Computed values

At the PBEsol+DMFT level, YMn2Al2C in P4/mmm shows a largest screened d-shell local moment in the paramagnetic phase of 1.015 Bohr magnetons and a maximum instantaneous local moment of a d shell of 2.142 Bohr magnetons.
According to PET-OMat-S+D3(BJ) (machine-learned potential), Cu2In2TeSeS2 in P1, #1 has an atomic volume of 23.8 Å^3/atom.
According to HSE06, Bi incorporated on the Sn sublattice (BiSn) in lead metastannate (PbSnO3) in R-3, #148 (1 of 8 replaced) (remark: doubtful: it includes the strain energy of another functional's geometry) has a substitutional energy of 3.39 eV.
According to r2SCAN, the (101) surface of Co5Si in P4/mmm (9.9 Å film) has a vacuum work function of 4.44 eV.
At the r2SCAN level, Fe incorporated on the Ni sublattice (Fe_Ni) (site 2 of 2) in nickel orthovanadate (Ni3V2O8) in Cmce, #64 (1 of 6 replaced) shows a total spin moment ms of the cell of 14 Bohr magnetons and a maximum local spin moment of 3.563 Bohr magnetons.
According to PBEsol, MgAlGaO4 in Imma, #74 has a calculated Eg of 3.90 eV.
At the r2SCAN level, the CsVCl6(110) surface in F-43m, #216 (10.6 Å slab) shows an electron affinity (EA) of 6.34 eV.
According to LDA, Ba3AsPS8 in P3m1 has an atomic volume of 24.4 Å^3/atom.
At the HSEsol level, the (110) surface of Fe5Co3PtNi in P4mm (5.8 Å film) (remark: doubtful: it includes the strain energy of another functional's geometry) shows an E_surf of 2.57 J/m2.
At the PBEsol level, the CuCd2InSe4(010) surface in Cm, #8 (4.2 Å slab) shows an ionization potential of 5.22 eV.
At the HSE12 level, a neutral H interstitial in TiNb3C2N2 in R3m (32-atom cell) shows a N(E) within ~0.4 eV of EF of 0.211 states/eV per atom.
At the r2SCAN+rVV10 level, Ni substituting for Si in beta-Sr2SiO4 in P21/c (1 in 4) shows a total spin moment ms of the cell of 4 Bohr magnetons and a maximum local spin moment of 2.001 Bohr magnetons.
According to LDA, a neutral Se-on-Mo antisite defect (SeMo) in W2MoSe2Te4 in P-6m2, #187 (36-atom supercell) has a calculated widest DOS gap near the Fermi level EF of 0.283 eV and a calculated HOMO-LUMO energy gap ΔEHL of 0.000 eV.
At the LDA level, a neutral vacant C site (VC) in Si5C in Cmc2_1, #36 (60-atom supercell) shows a N(E) within ~0.4 eV of EF of 0.085 states/eV per atom.
According to vdW-DF-C09, Sc4Zn6SiGe in Fmm2 has an E_form of -0.57 eV/atom.
At the HSE06 level, LiMnPO5 in P-1, #2 shows a unit cell dimension a of 5.096 Å, a b of 5.177 Å and a unit cell dimension c of 6.814 Å.
At the PET-OMAD-S (machine-learned potential) level, HgGeS in Pmn21 shows an atomic volume of 22.5 Å^3/atom.
At the AM05 level, AgAu2Sn in Cmc2_1, #36 shows a N(E) within ~0.4 eV of EF of 0.362 states/eV per atom.
At the SevenNet-l3i5 (machine-learned potential) level, Ti4IrCu in P4/mmm, #123 shows a bulk modulus B0 of 141 GPa.
At the HSE06 level, the SrNiTeO6(11-20) surface in P312, #149 (7.5 Å slab) (remark: doubtful: the cells may be in different spin or electronic states, so their differences needn't come from the stated change) shows an electron affinity (EA) of 5.37 eV.
According to PBEsol, the La6AuAg2(10-11) surface in P-3m1, #164 (8.5 Å slab) has an average nearest-neighbor distance of 3.011 Å, a z_max − z_min of the slab's atomic positions of 6.814 Å and a shortest interatomic distance of 2.885 Å.
At the HSE06 level, Zr6PdIn in I4/mmm, #139 shows a calculated Eg of 0.00 eV.
According to r2SCAN, the CoAuSn4(10-10) surface in R-3m, #166 (7.7 Å slab) has an E_surf of 0.71 J/m2.
At the WC level, a (100)-oriented surface of tin arsenide (SnAs) in I4mm, #107 (9.9 Å slab) (remark: doubtful: it includes the strain energy of another functional's geometry) shows an E_surf of 0.64 J/m2.
At the HSE06 level, Lu incorporated on the U sublattice (LuU) in UFeC2 in P4/nmm, #129 (1 of 8 replaced) shows a N(E) within ~0.4 eV of EF of 0.408 states/eV per atom.
According to r2SCAN+D3(BJ), Ir substituting for Ge in Zr3GeO8 in I-42m (1 in 4) has a substitutional energy of 5.53 eV.
At the LAK level, MoWNi4Si6 in Pm, #6 (remark: doubtful: it includes the strain energy of another functional's geometry) shows an E_form of -0.28 eV/atom.
According to EAM (force field), the (0001) surface of Fe4CoAl2 in R-3m (11.5 Å film) has an E_surf of 1.95 J/m2.
According to r2SCAN+D4, the CdHgZn3Te5(11-20) surface in R3m, #160 (6.6 Å slab) has an electron affinity (EA) of 3.63 eV.
At the TM level, a neutral vacant Te site (VTe) (site 4 of 6) in Cd2ZnTe3 in Pm, #6 (24-atom supercell) shows a calculated widest DOS gap near the Fermi level EF of 0.850 eV and a calculated HOMO-LUMO energy gap ΔEHL of 0.850 eV.
At the PBEsol level, SmRu2Ge2 in I4/mmm shows a N(E) within ~0.2 eV of EF of 2.465 states/eV per atom, a spin polarisation near the Fermi level of 75.91 % and a maximum local spin moment of 5.372 Bohr magnetons.
At the r2SCAN+SOC level, the CaRhN(110) surface in P4/mmm, #123 (10.1 Å slab) shows a N(E) within ~0.2 eV of EF of 0.381 states/eV per atom.